optB88-vdW//rev-vdW-DF2 run on reaction Ti(N(CH3)2)2Cl* → Ti(N(CH3)2)Cl* + N(CH3)2* on N/Ti-terminated TiN(100) (remark: this method puts whole depositions too far uphill) finished: energy of reaction with all species adsorbed separately = 0.86 eV